{"compound": "β-Si3N4", "system": "rhodium at an interstitial site, charge -1", "method": "r²SCAN", "Bader charge of N (mean over 2 atoms 2.4 Å from the defect's centre) [e]": -2.29, "Bader charge of Si (one atom 2.5 Å from the defect's centre) [e]": 2.95, "Bader charge of N (one atom 2.5 Å from the defect's centre) [e]": -2.31, "Bader charge of Si (one atom 2.6 Å from the defect's centre) [e]": 2.99, "Bader charge of Si (one atom 2.7 Å from the defect's centre) [e]": 3.03, "Bader charge of N (mean over 4 atoms 2.9 Å from the defect's centre) [e]": -2.31}